* diamond (carbon), Co on a lattice site, defect charge -1, total spin 1, approximate point group C3v: r²SCAN on HSE06 geometries total spin population on the C atoms 0.85 electrons, total spin population on the Co atoms 1.15 electrons
* 4H-carborundum, Si-site Mg paired with an interstitial O atom, 4H, k site of the Si sublattice, charge state -1 with S = 1/2, near-Cs symmetry: r²SCAN on HSE06 geometries total spin population on the C atoms 0.83 electrons, total spin population on the Mg atoms 0.02 electrons, total spin population on the O atoms 0.09 electrons, total spin population on the Si atoms 0.06 electrons